Compound, Symmetry, Method, Remark, Energy of mixing from In2GaTe2S2 and Al2GaTe2S2 in the Pm structure [meV/atom]
monoclinic AlInGaTe2S2, "Pm, No. 6", PET-OMat-S (machine-learned potential), doubtful: the cell and its end members may not have kept one structure, 9.519